Calculated properties

| crystal | space group | case | theory | WF [eV] |
|---|---|---|---|---|
| rhombohedral Ta6Al7 | R-3m | (10-11) surface, 8.7 Å thin film | hybrid DFT (HSE06) | 4.0 |
| monoclinic Hf2NbVN4 | Cm | (010) surface, 6.2 Å thin film | r2SCAN+rVV10 | 3.5 |
| TiPdNiSn | F-43m | (110) surface, 8.8 Å film | DFT (r2SCAN) | 4.4 |
| tetragonal Ni2AgAl3 | P4/mmm | (110) surface, 8.1 Å thin film | DFT (r2SCAN) | 4.7 |
| Pt7Cu5 | C2/m | (010) surface, 12.1 Å film | HSEsol | 5.0 |
| tetragonal Co3Zn | P4/mmm | (110) surface, 5.3 Å thin film | DFT (LDA) | 5.0 |
| cubic TiPdNiGa | F-43m | (110) surface, 8.5 Å thin film | DFT (PBEsol) | 4.3 |
| Ta2WB2 | - | (100) film, about 12 Å thick (on the ordered crystal's own axes), with Mo for the outermost Ta | HSE12s | 4.6 |